DFT results

formula; space group; case; method; remark; surface energy σ [J/m2]
WYBaRbO₆ (001) surface; P4₂/mmc; -; DFT-r2SCAN; -; 1.1
Ga₂In₆Sr₃BaGe₁₅ (3-1-21) surface; R3; -; DFT-r2SCAN; perhaps lowered by a distortion; 0.7
LiNa₂Cl₂ (01-12) surface; P-3m1; -; r2SCAN+rVV10; -; 0.3
ordered ScGa₀.₅Al₀.₅ (111) surface; Amm2; -; DFT-r2SCAN; -; 1.2
LiCaSb; Pnma; (210) surface; DFT-r2SCAN; -; 0.7
alpha-TiO (010) surface; -; -; DFT-PBEsol; -; 1.4
ZrTiO4; I41/a; (213) surface; r2SCAN+rVV10; -; 1.5
GaMgLi₂ (110) surface; F-43m; -; DFT-PBEsol; -; 0.8
NaAsTe2; I41md; (100) surface; DFT-r2SCAN; -; 0.2
MoNb₄C₅ (10-17) surface; R-3m; -; DFT-r2SCAN; -; 1.7
FeMgH₃ (211) surface; Pm-3m; -; DFT-r2SCAN; -; 1.1
Nb₃TaGa₂O₁₂ (20-1) surface; C2/m; -; DFT-r2SCAN; -; 1.0
AlLuO₃ perovskite (100) surface; -; -; DFT-r2SCAN; -; 1.8
MgCs₂GeTe₄ (110) surface; I-42m; -; r2SCAN+rVV10; -; 0.3
Be₂Ge₃O₈ (100) surface; C2/m; -; DFT-r2SCAN; -; 0.6
Ir3Ga4Al; P-4n2; (102) surface; DFT-r2SCAN; -; 1.9
Sr2AlIrO6; Fm-3m; (100) surface; DFT-r2SCAN; -; 1.4
MgGa2SiAs4; I-42m; (103) surface; r2SCAN+rVV10; -; 0.9
pyrochlore Ti₂Lu₂O₇ (210) surface; Fd-3m; -; DFT-r2SCAN; -; 1.6
SnAu₂Li (311) surface; Fm-3m; -; DFT-r2SCAN; -; 0.6
InTlS₂ (0001) surface; R-3m; differently terminated; DFT-r2SCAN; may be polar; 0.6
NF₃ (221) surface; P2₁3; -; r2SCAN+rVV10; -; 0.1
Pd₂YB₂C (110) surface; I4/mmm; -; DFT-r2SCAN; -; 1.5
Ba2Sr3P3H; P63cm; (0001) surface; DFT-r2SCAN; perhaps lowered by a distortion; 0.6
SiSF₈ (01-12) surface; R3; -; r2SCAN+rVV10; may be polar; 0.2
AgCu₃Mg₄Sb₄ (112) surface; I-4c2; -; r2SCAN+rVV10; may be polar; 0.8
TcTa (221) surface; Pm-3m; -; DFT-r2SCAN; -; 3.5
YZrB4; P6/mmm; (0001) surface; DFT-r2SCAN; -; 2.8
AlFeMn₄K₂O₁₂ (132) surface; C2/m; -; r2SCAN+U; -; 0.9
BaMgBi2; I4/mmm; (105) surface; r2SCAN+rVV10; -; 0.6
marcasite LiO₂ (101) surface; -; -; DFT-r2SCAN; -; 0.3
NaSnBr3; R3c; (01-12) surface; r2SCAN+rVV10; -; 0.2